Computed values

r2SCAN gives the 11 non-hydroxyl O atoms (those within 4 Å of the defect) at interstitial H (charge -1; as a hydroxyl; nearest metals Zn at 2.4 Å, In at 2.7 Å, In at 2.8 Å, Zn at 2.9 Å and In at 2.9 Å) in amorphous InGaZnO4 of low density (4.75 g/cm³) (remark: not checked against measurements; a learned potential made the glass; metals trap two of the electrons, and in HSE06 such forms are almost never as stable as charge +1; includes a lasting rearrangement of the glass; without the cell's charged background, about 0.2 eV higher per unit of positive charge) a mean initial-state O 1s binding-energy shift (relative to the same atoms without the defect) of -0.09 eV.

r2SCAN predicts that the 16 non-hydroxyl O atoms (those within 4 Å of the defect) at an O vacancy holding two H (charge +2; as one H on metal and a hydroxyl; the missing O was bonded to 2 In, 1 Ga and 1 Zn; nearest metals In at 2.0 Å, In at 2.2 Å, Ga at 2.2 Å, Zn at 2.9 Å and Ga at 3.4 Å) in amorphous 3:1:2 indium-gallium-zinc oxide (remark: not checked against measurements; a learned potential made the glass; without the cell's charged background, about 0.2 eV higher per unit of positive charge) has a mean initial-state O 1s binding-energy shift (relative to the same atoms without the defect) of 0.19 eV.

r2SCAN gives the 12 O atoms (those within 4 Å of the defect) at an O vacancy (charge +2; the missing O was bonded to 1 In and 3 Zn; nearest metals In at 2.0 Å, Zn at 2.4 Å, Zn at 2.4 Å, Zn at 2.5 Å and Zn at 3.1 Å) in amorphous 1:1:4 indium-gallium-zinc oxide (remark: not checked against measurements; a learned potential made the glass; without the cell's charged background, about 0.2 eV higher per unit of positive charge) a mean initial-state O 1s binding-energy shift (relative to the same atoms without the defect) of 0.29 eV.

r2SCAN predicts that the 10 non-hydroxyl O atoms (those within 4 Å of the defect) at interstitial H (charge +1; as a hydroxyl; nearest metals Zn at 2.3 Å, Zn at 2.5 Å, In at 2.5 Å, In at 2.7 Å and In at 2.9 Å) in amorphous 5:1:6 indium-gallium-zinc oxide (remark: not checked against measurements; a learned potential made the glass; without the cell's charged background, about 0.2 eV higher per unit of positive charge) has a mean initial-state O 1s binding-energy shift (relative to the same atoms without the defect) of 0.13 eV.

r2SCAN gives the 12 O atoms (those within 4 Å of the defect) at interstitial H (charge -1; as H on metal; nearest metals Ga at 1.5 Å, In at 3.0 Å, In at 3.0 Å, Ga at 3.1 Å and Ga at 3.2 Å) in amorphous In-Ga oxide (In:Ga = 1:2) (remark: not checked against measurements; a learned potential made the glass; usually not the lowest form at this charge; without the cell's charged background, about 0.2 eV higher per unit of positive charge) a mean initial-state O 1s binding-energy shift (relative to the same atoms without the defect) of -0.03 eV.

r2SCAN predicts that the 12 O atoms (those within 4 Å of the defect) at an O vacancy holding one H (charge +1; as H on metal; the missing O was bonded to 2 In and 2 Zn; nearest metals In at 2.0 Å, Zn at 2.2 Å, In at 2.3 Å, Zn at 2.6 Å and In at 3.4 Å) in amorphous 4:2:3 indium-gallium-zinc oxide (remark: not checked against measurements; a learned potential made the glass; without the cell's charged background, about 0.2 eV higher per unit of positive charge) has a mean initial-state O 1s binding-energy shift (relative to the same atoms without the defect) of 0.11 eV.

r2SCAN predicts that the 12 non-hydroxyl O atoms (those within 4 Å of the defect) at interstitial H (charge +1; as a hydroxyl; nearest metals In at 2.5 Å, Zn at 2.6 Å, In at 2.8 Å, In at 2.8 Å and Zn at 2.8 Å) in amorphous 3:1:1 indium-gallium-zinc oxide (remark: not checked against measurements; a learned potential made the glass; includes a lasting rearrangement of the glass; without the cell's charged background, about 0.2 eV higher per unit of positive charge) has a mean initial-state O 1s binding-energy shift (relative to the same atoms without the defect) of 0.04 eV.

r2SCAN predicts that the 11 non-hydroxyl O atoms (those within 4 Å of the defect) at interstitial H (charge -1; as a hydroxyl; nearest metals Ga at 2.3 Å, In at 2.4 Å, In at 2.6 Å, Zn at 2.7 Å and In at 2.7 Å) in amorphous 4:1:1 indium-gallium-zinc oxide (remark: not checked against measurements; a learned potential made the glass; metals trap two of the electrons, and in HSE06 such forms are almost never as stable as charge +1; without the cell's charged background, about 0.2 eV higher per unit of positive charge) has a mean initial-state O 1s binding-energy shift (relative to the same atoms without the defect) of -0.03 eV.

PBEsol on HSE06 geometries predicts that the model's 6 O atoms bonded to three Ga in the amorphous InGa3Zn2O8 in a stack of amorphous InGa3Zn2O8 capped with amorphous HfO2 (remark: atoms' shifts narrowly missed their lab check; one small model of the interface) has a mean initial-state O 1s binding-energy shift (relative to the mean line inside the amorphous InGa3Zn2O8) of 0.00 eV, a lowest initial-state O 1s binding-energy shift (relative to the mean line inside the amorphous InGa3Zn2O8) of -0.34 eV and a highest initial-state O 1s binding-energy shift (relative to the mean line inside the amorphous InGa3Zn2O8) of 0.30 eV.

r2SCAN predicts that the 12 non-hydroxyl O atoms (those within 4 Å of the defect) at interstitial H (charge -1; as a hydroxyl; nearest metals In at 2.3 Å, In at 2.6 Å, In at 2.7 Å, In at 2.8 Å and In at 3.0 Å) in amorphous In2O3 (a-In2O3) (remark: not checked against measurements; a learned potential made the glass; it may ionize in a larger cell; metals trap two of the electrons, and in HSE06 such forms are almost never as stable as charge +1; includes a lasting rearrangement of the glass; without the cell's charged background, about 0.2 eV higher per unit of positive charge) has a mean initial-state O 1s binding-energy shift (relative to the same atoms without the defect) of -0.14 eV.

r2SCAN predicts that the 10 non-hydroxyl O atoms (those within 4 Å of the defect) at interstitial H (charge -1; as a hydroxyl; nearest metals Zn at 2.3 Å, Zn at 2.4 Å, In at 2.5 Å, Ga at 2.6 Å and Ga at 2.8 Å) in amorphous 1:1:2 indium-gallium-zinc oxide (remark: not checked against measurements; a learned potential made the glass; it may ionize in a larger cell; metals trap two of the electrons, and in HSE06 such forms are almost never as stable as charge +1; without the cell's charged background, about 0.2 eV higher per unit of positive charge) has a mean initial-state O 1s binding-energy shift (relative to the same atoms without the defect) of -0.26 eV.

r2SCAN gives the 13 O atoms (those within 4 Å of the defect) at an O vacancy (charge +2; the missing O was bonded to 1 Ga and 2 Zn; nearest metals Zn at 2.4 Å, Zn at 2.6 Å, Ga at 2.8 Å, Ga at 3.4 Å and Ga at 3.4 Å) in amorphous 1:3:2 indium-gallium-zinc oxide (remark: not checked against measurements; a learned potential made the glass; without the cell's charged background, about 0.2 eV higher per unit of positive charge) a mean initial-state O 1s binding-energy shift (relative to the same atoms without the defect) of 0.00 eV.

PBEsol on r²SCAN geometries gives the model's 48 O atoms bonded to three Zr in the monoclinic ZrO2(010) in a stack of TiN(001)/monoclinic ZrO2(010)/TiN(001) capacitor (remark: atoms' shifts narrowly missed their lab check; one small model of the interface; the stack has a lower, rebuilt form; the stack's own moments are left out; the shift's zero is unsure by a few tenths of an eV) a mean initial-state O 1s binding-energy shift (relative to the mean line 3 to 5.5 Å from the metal in the monoclinic ZrO2(010)) of -0.01 eV, a lowest initial-state O 1s binding-energy shift (relative to the mean line 3 to 5.5 Å from the metal in the monoclinic ZrO2(010)) of -0.33 eV and a highest initial-state O 1s binding-energy shift (relative to the mean line 3 to 5.5 Å from the metal in the monoclinic ZrO2(010)) of 0.29 eV.

r2SCAN predicts that the 12 O atoms (those within 4 Å of the defect) at an O vacancy (charge +2; the missing O was bonded to 1 In and 2 Ga; nearest metals In at 2.0 Å, Ga at 2.6 Å, Ga at 2.7 Å, Zn at 3.1 Å and Zn at 3.3 Å) in amorphous 2:1:1 indium-gallium-zinc oxide (remark: not checked against measurements; a learned potential made the glass; without the cell's charged background, about 0.2 eV higher per unit of positive charge) has a mean initial-state O 1s binding-energy shift (relative to the same atoms without the defect) of 0.23 eV.

r2SCAN predicts that the 105 O atoms in amorphous 10:1:1 indium-gallium-zinc oxide (quenched structure 2, no defects) (remark: not checked against measurements; a learned potential made the glass) has a mean initial-state O 1s binding-energy shift (of the 10 bonded to 2 In and 1 Ga, relative to the mean of all) of 0.09 eV, a mean initial-state O 1s binding-energy shift (of the 5 bonded to 2 In, 1 Ga and 1 Zn, relative to the mean of all) of 0.22 eV, a mean initial-state O 1s binding-energy shift (of the 23 bonded to 3 In, relative to the mean of all) of -0.25 eV, a mean initial-state O 1s binding-energy shift (of the 10 bonded to 3 In and 1 Ga, relative to the mean of all) of 0.14 eV, a mean initial-state O 1s binding-energy shift (of the 14 bonded to 3 In and 1 Zn, relative to the mean of all) of 0.10 eV and a mean initial-state O 1s binding-energy shift (of the 38 bonded to 4 In, relative to the mean of all) of 0.06 eV.

r2SCAN gives the 13 O atoms (those within 4 Å of the defect) at an O vacancy (charge +2; the missing O was bonded to 4 In; nearest metals In at 2.0 Å, In at 2.2 Å, In at 2.3 Å, In at 3.0 Å and Ga at 3.2 Å) in amorphous indium gallium oxide with an atomic In:Ga ratio of 3:1 (remark: not checked against measurements; a learned potential made the glass; without the cell's charged background, about 0.2 eV higher per unit of positive charge) a mean initial-state O 1s binding-energy shift (relative to the same atoms without the defect) of 0.33 eV.

r2SCAN gives the 12 O atoms (those within 4 Å of the defect) at interstitial H (charge -1; as H on metal; nearest metals Ga at 1.6 Å, Ga at 2.0 Å, Zn at 2.6 Å, Zn at 3.1 Å and In at 3.3 Å) in amorphous 2:1:3 indium-gallium-zinc oxide (remark: not checked against measurements; a learned potential made the glass; usually not the lowest form at this charge; without the cell's charged background, about 0.2 eV higher per unit of positive charge) a mean initial-state O 1s binding-energy shift (relative to the same atoms without the defect) of -0.06 eV.

r2SCAN gives the 11 O atoms (those within 4 Å of the defect) at interstitial H (charge -1; as H on metal; nearest metals Zn at 1.7 Å, Zn at 1.8 Å, Zn at 1.9 Å, Ga at 3.1 Å and Ga at 3.5 Å) in amorphous gallium zinc oxide with an atomic Ga:Zn ratio of 2:1 (remark: not checked against measurements; a learned potential made the glass; usually not the lowest form at this charge; includes a lasting rearrangement of the glass; without the cell's charged background, about 0.2 eV higher per unit of positive charge) a mean initial-state O 1s binding-energy shift (relative to the same atoms without the defect) of 0.15 eV.